Simulation summary

Formula, Space group, System, Functional, Remark, Result, measured
Si2N2O, Cmc21, "neutral N vacancy, 30-atom cell, from the pure elements", r²SCAN, doubtful, formation energy 6.04 eV, -
zinc-blende AlAs, F-43m, "(110) surface, 12.2 Å film", r²SCAN+rVV10, -, ionization energy 5.64 eV, AlAs (F-43m): ionisation energy 6 eV
Pt1 S2 Se6 Sn3, -, 2D slab, PET-OMat-S (machine-learned potential), -, formation energy from the elements -0.37 eV atom⁻¹, -
magnesium oxide, "Fm-3m, #225", "neutral lithium interstitial, O-rich case, periodic cell with 54 atoms", revTPSS, doubtful: it includes the strain energy of another functional's geometry, formation energy 5.99 eV, -